Simulation summary

In the lab, Y3Au3Sb4 (I-43d) shows a = 9.818 Å (X-ray diffraction). With DFT (r2SCAN), we obtain for Y3Au3Sb4 (yttrium gold antimonide) in I-43d, cubic a lattice constant a of 9.906 Å. Calculations on a sheet of PbIBr with DFT-PBE yield an electron affinity of 4.29 eV. Calculations on a sheet of Al2Ga2Te2SeS with DFT-PBE (remark: doubtful) yield an ionization energy of 5.71 eV. Calculations on Hg_Al (site 4 of 4) in GaAl2N3 (gallium aluminum nitride) in Cm, monoclinic (substituted fraction x = 1/12) with DFT-PBEsol yield a lattice constant a of 11.61 Å, a lattice constant b of 3.158 Å, a lattice constant c of 7.510 Å, a mean distance from the doped site to its 4 nearest neighbours of 2.204 Å and a change in volume per atom of 2.849 %. With DFT-PBE, we obtain for Ti3GeO8 in Imm2, orthorhombic (remark: doubtful: it includes the strain energy of another functional's geometry) an energy of formation of -2.59 eV/atom. Calculations on thallium gallium telluride in I4/mcm, tetragonal with DFT (LDA) (remark: doubtful: it includes the strain energy of another functional's geometry) yield an energy of formation of -0.27 eV/atom. Calculations on ordered Hf0.5Ti0.5C in R-3m, rhombohedral with LAK yield a density of states within about 0.4 eV of the Fermi level of 0.128 states/eV per atom. Calculations on intermetallic Rb2Hg7 in P-3m1, trigonal with DFT (r2SCAN) yield a calculated band gap of 0.00 eV. Experiment gives Bi2Te3 (R-3m) an ionisation energy of 5.3 eV (photoemission threshold). Calculations on a sheet of Bi2Te3 in R-3m (3 layers) with PBE+D3(BJ) yield an ionization energy of 4.92 eV. Calculations on an intermetallic Li2RhGa(110) slab in F-43m, cubic (8.4 Å thick film) with DFT (r2SCAN) (remark: doubtful: it includes the strain energy of another functional's geometry) yield a surface energy of 1.11 J/m2. With DFT-PBEsol, we obtain for the (110) surface of Mg2CdZnO4 (magnesium cadmium zinc oxide) in P4mm, tetragonal (6.6 Å thick film) a surface energy of 0.68 J/m2. With DFT-PBEsol, we obtain for Cd2Mg7ZnTe10 in Pm a volume of 33.0 Å³/atom. Calculations on AgInAsI in R3m with DFT (LDA) yield a lattice constant a of 4.300 Å, a lattice constant c of 22.21 Å, a density of 5.945 g/cm³, a mean distance to the nearest neighbour of 2.579 Å and a shortest distance between two atoms of 2.466 Å. Calculations on a sheet of SnGeSSe with DFT-PBE (remark: doubtful) yield an ionization energy of 4.77 eV. With DFT-PBE, we obtain for a film with its surfaces parallel to the (0001) planes of silver (around 14 angstroms thick, outermost silver swapped out for iron) (remark: doubtful) a largest spin moment on one atom of 3.069 μB. With PET-OMat-S+D3(BJ) (machine-learned potential), we obtain for Ga_Al⁰ (site 3 of 3) in ordered Ga0.5Al0.5Sb in P3m1, trigonal (36-site supercell, all Δμ = 0 relative to the elemental phases) a defect formation energy of -0.06 eV.